{"compound": "Li2Ag8Pb5Mg5S20", "space_group": "I-4", "method": "DFT-r2SCAN", "bulk modulus [GPa]": 65}
{"compound": "Ba4Nb9O16", "space_group": "I4/mmm, no. 139", "method": "DFT-r2SCAN", "bulk modulus [GPa]": 178}
{"compound": "CdGe2O5", "space_group": "P-1", "method": "DFT-r2SCAN", "bulk modulus [GPa]": 139}
{"compound": "CaCrB4", "space_group": "Cmmm, no. 65", "method": "DFT-r2SCAN", "bulk modulus [GPa]": 163}
{"compound": "KW3Te3", "space_group": "R-3, no. 148", "method": "r2SCAN+rVV10", "bulk modulus [GPa]": 50}
{"compound": "Si2As2O7", "space_group": "P-1, no. 2", "method": "r2SCAN+rVV10", "bulk modulus [GPa]": 9}
{"compound": "Bi2WO6 (bismuth tungsten oxide)", "space_group": "C2, no. 5", "method": "DFT-r2SCAN", "bulk modulus [GPa]": 66}
{"compound": "CuBe2GaSe4", "space_group": "I-42m, no. 121", "method": "DFT-r2SCAN", "bulk modulus [GPa]": 75}